GeSi2 (C2/m), +3.6% uniaxial strain along [100] / GFN1-xTB (tight binding) / energy relative to the unstrained cell: 10.85 meV/atom / uniaxial stress, positive in tension: 4.179 GPa
ordered W$_{0.5}$Mo$_{0.5}$O$_3$ (Imma), (100)-plane biaxial strain: +0.5% / PET-OMAD-S (machine-learned potential) / volume: 14 Å³ per atom
dhcp cobalt (P6$_3$/mmc) / GGA-PBEsol / magnetic moment: 1.6 μB per atom; vs expt.: Co (cubic, Fm-3m): saturation moment per atom 1.745 μB (0 K, absolute saturation)
germanium monotelluride (F$\bar{4}$3m) / PET-OMat-S (machine-learned potential) / energy relative to the R3m structure: 264.3 meV/atom